DFT results

optB86b-vdW run on VPt (space group P4/mmm) (remark: without LO-TO splitting) finished: highest Γ-point phonon frequency = 228 cm^-1
DFT-PBEsol run on ScBa2TaO6 (space group Amm2) (remark: without LO-TO splitting) finished: highest Γ-point phonon frequency = 751 cm^-1
DFT-HSE06 run on TiNbCu6 (space group P4/mmm) (remark: without LO-TO splitting) finished: highest Γ-point phonon frequency = 257 cm^-1
SevenNet-0+D3(BJ) (machine-learned potential) run on PNO2F6 (space group Cmmm), at 1.5 GPa (remark: without LO-TO splitting) finished: highest Γ-point phonon frequency = 2459 cm^-1
GFN1-xTB (tight binding) run on In3P2 (space group R-3m) (remark: without LO-TO splitting) finished: highest Γ-point phonon frequency = 283 cm^-1
PBEsol+D3(BJ) run on CsGaH4 (space group F-43m) (remark: without LO-TO splitting) finished: highest Γ-point phonon frequency = 1786 cm^-1
DFT-PBEsol run on Cs2CdSnBr6 (space group Fm-3m) (remark: without LO-TO splitting) finished: highest Γ-point phonon frequency = 168 cm^-1
r2SCAN+rVV10 run on niobium tetrafluoride (space group I4/mmm), uniaxial [100] strain of +2%, laterally clamped (remark: without LO-TO splitting) finished: highest Γ-point phonon frequency = 645 cm^-1
PBEsol+D3(BJ) run on methane (space group I-43m) (remark: without LO-TO splitting) finished: highest Γ-point phonon frequency = 3074 cm^-1
DFT-HSE06 run on RuAsSe (space group P21/c), fixed FeAsSe cell (remark: without LO-TO splitting) finished: highest Γ-point phonon frequency = 388 cm^-1
DFT-PBEsol run on Al2In2GaN5 (space group R-3m) (remark: without LO-TO splitting) finished: highest Γ-point phonon frequency = 692 cm^-1
PET-MAD-S 1.6 (machine-learned potential) run on AuRhO2 (space group P63/mmc) (remark: without LO-TO splitting) finished: highest Γ-point phonon frequency = 682 cm^-1